Simulation summary

| crystal | system | theory | remark | result |
|---|---|---|---|---|
| clean TiN(100) | reaction RuCpEt(CO)2 → Ru(C5H5)(CO)2* + Et* (RuCpEt(CO)2 = dicarbonyl(cyclopentadienyl)(ethyl)ruthenium) at a full inhibitor layer of butanethiol (bound by BuSH → C4H9S* + ½ H2; 5.6 per nm²), less one molecule per cell,, supercell area of 1.78 nm² | r²SCAN+rVV10 | not checked against measurements; from a constrained structure, not a true saddle; its electronic state is in doubt; the inhibitors move aside, over an unknown barrier; the reference layer relaxed to a lower form | ΔE‡ (from the adsorbed state) 3.90 eV |
| NH2/H-terminated Si(100)-(2×1) (one of each per dimer, all NH2 on the same side of the dimer row) | reaction [C4H9S]* + Ru(EtCp)2 → EtCp* + [C4H9S]Ru(EtCp) (Ru(EtCp)2 = bis(ethylcyclopentadienyl)ruthenium) at a full inhibitor layer of butanethiol (bound by BuSH + NH2* → C4H9S* + NH3; 3.4 per nm²), less one molecule per cell,, supercell area of 1.18 nm² | optB88-vdW//r²SCAN+rVV10 | not checked against measurements; a higher saddle may lie on the way; crowded by its periodic images; from a constrained structure, not a true saddle | ΔE‡ (from the adsorbed state) 3.76 eV |
| bare Rh(111) | reaction C4H9S* → C4H9* + S* at a full inhibitor layer of butanethiol (bound by BuSH → C4H9S* + ½ H2; 7.0 per nm²), 0.99 nm² cell | rev-vdW-DF2//r²SCAN+rVV10 | r2SCAN+rVV10 missed its lab check on layers' densities and losses; a lower path may exist; its electronic state is in doubt; r2SCAN+rVV10's magnetism here may be an artefact | energy barrier to reaction 1.39 eV |
| bare amorphous HfO2 | reaction RuCp2 → Ru(C5H5)* + C5H5* (RuCp2 = bis(cyclopentadienyl)ruthenium), 1.19 nm² cell | optB88-vdW//r²SCAN+rVV10 | r2SCAN+rVV10 missed its lab check on barriers; an approximate top, which may be no true saddle; one patch of a glass that a learned potential made | ΔE‡ (from the adsorbed state) 1.67 eV; ETS relative to the separated reactants 0.54 eV |
| clean (0001) surface of cobalt | reaction MoCl5 → MoCl4* + Cl* at a full inhibitor layer of butylphosphonic acid (bound by BuPO3H2 → PC4H10O3* + ½ H2; 5.4 per nm²), supercell area of 1.47 nm² | optB88-vdW//r²SCAN+rVV10 | not checked against measurements; a surface atom is drawn up, over an unknown barrier; from a constrained structure, not a true saddle; the adsorbed precursor is ionized, so this holds only at about one per cell; the true top may be higher | ΔE‡ (from the adsorbed state) 4.34 eV |
| clean (111) surface of copper | reaction Mo(PhEt)2 → MoC8H10* + C8H10* (Mo(PhEt)2 = bis(ethylbenzene)molybdenum), supercell area of 1.48 nm² | RPBE//r²SCAN+rVV10 | r2SCAN+rVV10 missed its lab check on barriers; crowded by its periodic images; the adsorbed molecule is an ion; the path was followed in a higher electronic state; the saddle may be that of another motion | ΔE‡ (from the adsorbed state) 2.42 eV |
| amorphous Si3N4 with 4.3 F and 4.3 NH per nm² | reaction N-H* + Hf(NEtMe)4 → N-Hf(NEtMe)3* + HNEtMe (Hf(NEtMe)4 = tetrakis(ethylmethylamido)hafnium), 1.16 nm² cell | optB88-vdW//r²SCAN+rVV10 | r2SCAN+rVV10 missed its lab check on barriers; crowded by its periodic images; its edge-sharing tetrahedra may be unusually reactive; one patch of a glass that a learned potential made; the slab has a lower form | ΔE‡ (from the adsorbed state) 0.64 eV; ETS relative to the separated reactants -0.89 eV |
| α-cristobalite SiO2(101) with 4.9 OCH3 per nm² | reaction MoOCl4 → MoOCl4* (with its Mo=O added across a bond of the surface's Si, which opens), 1.63 nm² cell | rev-vdW-DF2//r²SCAN+rVV10 | r2SCAN+rVV10 missed its lab check on barriers | ΔE‡ (from the adsorbed state) 2.93 eV; ETS relative to the separated reactants 2.42 eV |
| bare C54-TiSi2(001) | reaction Hf(NMe2)4 → Hf(NMe2)3* + NMe2* (Hf(NMe2)4 = tetrakis(dimethylamido)hafnium) at a full inhibitor layer of (dimethylamino)trimethylsilane (bound by SiMe3(NMe2) → SiC3H9* + C2H6N*; 1.3 per nm²), less one molecule per cell,, 1.57 nm² cell | rev-vdW-DF2//r²SCAN+rVV10 | not checked against measurements; the slab has a lower form | ΔE‡ (from the adsorbed state) 0.46 eV |
| Si0.5Ge0.5(100)(2×1) at 1 ML H coverage (one H on each dimer atom) | reaction Ge-H* + Hf(NEtMe)4 → Ge-Hf(NEtMe)3* + HNEtMe (Hf(NEtMe)4 = tetrakis(ethylmethylamido)hafnium), supercell area of 1.22 nm² | r²SCAN+rVV10 | this method missed its lab check on barriers; crowded by its periodic images; one random arrangement of the alloy | ΔE‡ (from the adsorbed state) 0.32 eV; ETS relative to the separated reactants -0.52 eV |
| bare W(110) | reaction C2H6Si* → CH3* + CH3Si* at a full inhibitor layer of dichlorodimethylsilane (bound by SiMe2Cl2 → SiC2H6* + 2 Cl*; 2.0 per nm²), 1.48 nm² cell | r²SCAN+rVV10 | this method missed its lab check on layers' densities and losses; other bonds change too | energy barrier to reaction 0.43 eV |
| clean (0001) surface of ruthenium | reaction MoO2(acac)2 → MoO(acac)2* + O* (MoO2(acac)2 = bis(acetylacetonato)dioxomolybdenum), supercell area of 1.57 nm² | r²SCAN+rVV10 | this method missed its lab check on barriers; a bond of the adsorbed molecule is much longer than in the gas; an unconfirmed saddle | ΔE‡ (from the adsorbed state) 0.20 eV |
| amorphous Al2O3 carrying chemisorbed O-Mo(PhEt)(PhEt·H)* (from Mo(PhEt)2 + O-H*, H added to one PhEt), 7.2 OH per nm² | reaction Mo(PhEt)(PhEt·H)* + H2 → Mo(PhEt·H)(H2)* + PhEt, supercell area of 2.22 nm² | r²SCAN+rVV10 | not checked against measurements; a lower path may exist; one patch of a glass that a learned potential made; the slab has a lower form | ΔE‡ (from the adsorbed state) 1.15 eV; ETS relative to the separated reactants 1.09 eV |
| bare tetragonal W2N(001) in the β-Mo2N structure | reaction MoCl5 → MoCl3* + Cl* + Cl* (in which further bonds part too), supercell area of 1.46 nm² | optB88-vdW//r²SCAN+rVV10 | r2SCAN+rVV10 missed its lab check on barriers; its electronic state is in doubt; the slab has a lower form | ΔE‡ (from the adsorbed state) 0.38 eV; ETS relative to the separated reactants -6.74 eV |
| Cu2O(100) with a bridging-OH density of 5.6 nm⁻² (copper native-oxide model), holding the O-WF5* left when WF6 reacts with O-H* and releases HF | reaction WF5* + H2 → WHF4* + HF, supercell area of 1.43 nm² | HSE06-D3(BJ)//r²SCAN+rVV10 | not checked against measurements; the path was followed in a higher electronic state | ΔE‡ (from the adsorbed state) 1.60 eV; ETS relative to the separated reactants 1.49 eV; E(adsorbed products) − E(separated reactants) 1.33 eV; product desorption energy 0.13 eV |